Crystal  Space group  Case  Theory  Remark  Result
R32 Ni3Se2(10-11) on Fm-3m LiH(100)  -  -  r2SCAN+rVV10 with HSE06 band edges  this method failed a lab check: a barrier's change between two metals on one substrate  electron injection barrier 2.07 eV; hole injection barrier 1.89 eV
F-43m GaAs (111)A on top of P2_1/m Zn3Mo2O9 (001), lattice match 2  -  -  r2SCAN+rVV10 with HSE06 band edges  -  valence band offset of GaAs with respect to Zn3Mo2O9 3.06 eV; conduction band offset of GaAs with respect to Zn3Mo2O9 -0.0385 eV
Sr0.5Pb0.5TiO3/NaSbO3 heterostructure, (001) orientation, at the in-plane lattice constant of LSAT  -  -  a dielectric-dependent hybrid+SOC  -  valence band offset of Sr0.5Pb0.5TiO3 with respect to NaSbO3 2.25 eV; theoretical E_g(Sr0.5Pb0.5TiO3) 2.41 eV; theoretical E_g(NaSbO3) 3.63 eV
F-43m BP (110) with an I-4 Zr3Te (110) overlayer  -  -  r2SCAN+rVV10 with HSE06 band edges  this method failed a lab check: a barrier's change between two metals on one substrate  electron injection barrier 0.897 eV; hole injection barrier 1.05 eV
Fm-3m BaF2 (111) on top of Fm-3m NaF (100)  -  -  r2SCAN+rVV10 with HSE06 band edges  -  valence band offset of BaF2 with respect to NaF -0.464 eV; conduction band offset of BaF2 with respect to NaF -0.465 eV
P63/mmc WS2(0001) on C2/m BaBiO3(20-1)  -  -  r2SCAN+rVV10 with HSE06 band edges  -  valence band offset of WS2 with respect to BaBiO3 -0.764 eV; conduction band offset of WS2 with respect to BaBiO3 0.152 eV
R-3c TeO3 (10-11)/I4/mmm Ca4Sb2O (001) stack  -  -  r2SCAN+rVV10  -  work of separation W_sep 3.01 J m⁻²; closest atomic contact across the interface 2.01 Å; interfacial dipole 3.85 eV
Fm-3m MgO (100) on top of Pm-3m KMnF3 (100)  -  -  r2SCAN+rVV10 with HSE06 band edges  -  valence band offset of MgO with respect to KMnF3 -0.433 eV; conduction band offset of MgO with respect to KMnF3 1.18 eV
Ce(001) on KMgF3(110) (cubic perovskite structure)  -  -  r2SCAN+rVV10 with HSE06 band edges  -  electron injection barrier 2.03 eV
Pnma PtGe(001) on P-3m1 MgCl2(0001)  -  -  r2SCAN+rVV10  this method failed a lab check: work of separation  work of separation W_sep 0.291 J m⁻²
Fm-3m BaS (100)/I4/mmm Ca4P2O (001) stack  -  -  r2SCAN+rVV10  -  work of separation W_sep 1.24 J m⁻²; closest atomic contact across the interface 2.79 Å; interfacial dipole -0.391 eV
NbV2W7  P2/m, monoclinic  (103) slab  r2SCAN meta-GGA  -  work function 4.79 eV